Computed values

At the HSE06 hybrid DFT level, AgAuGa2Te2Se2 (C2) shows a calculated E_gap of 0.8 eV.